First-principles data

Q: What does DFT (r2SCAN) give for the 14 non-hydroxyl O atoms (those within 4 Å of the defect) at interstitial H (charge -1; as a hydroxyl; nearest metals Zn at 2.5 Å, In at 2.7 Å, Ga at 2.8 Å, In at 2.8 Å and In at 3.0 Å) in amorphous In-Ga-Zn-O (In:Ga:Zn = 1:3:2) (remark: not checked against measurements; a learned potential made the glass; metals trap two of the electrons, and in HSE06 such forms are almost never as stable as charge +1; includes a lasting rearrangement of the glass; without the cell's charged background, about 0.2 eV higher per unit of positive charge)?
A: The mean initial-state O 1s binding-energy shift (relative to the same atoms without the defect) is 0.00 eV.